Computed values

Task: estimate the GGA-PBE result for Ga2Sc5InN8 (space group P1) (remark: doubtful: the cell and its end members may not have kept one structure).
Answer: alloy formation enthalpy from the Cm parent compounds GaIn3N4 and GaSc3N4 33.34 meV per atom

Q: What does GGA-PBE give for triclinic gallium scandium indium nitride (GaScIn2N4) (space group #1) (remark: doubtful: the cell and its end members may not have kept one structure)?
A: The alloy formation enthalpy from the Cm parent compounds GaIn3N4 and GaSc3N4 is 25.96 meV per atom.